Computed values

Task: estimate the detailed balance with unit sticking on rev-vdW-DF2 result for Rh(CH2CHCHCH2)Cp adsorbed on Rh(100) (remark: this method missed its lab check on binding energies; an adsorbate's ring lies on the surface, and has nearly left its metal).
Answer: log10(k_d/s⁻¹) for desorption at 200 °C -25.3, log10(k_d/s⁻¹) for desorption at 300 °C -17.7 and log10(k_d/s⁻¹) for desorption at 400 °C -12.4

Task: estimate the detailed balance with unit sticking on r²SCAN+rVV10//rev-vdW-DF2 result for Ni(CH2CHCH2)Cp adsorbed on Al-terminated Ni2Al3(10-11) (remark: the same calculation in rev-vdW-DF2 missed its lab check on binding energies).
Answer: log10(k_d/s⁻¹) for desorption at 200 °C 4.1, log10(k_d/s⁻¹) for desorption at 300 °C 6.5 and log10(k_d/s⁻¹) for desorption at 400 °C 8.0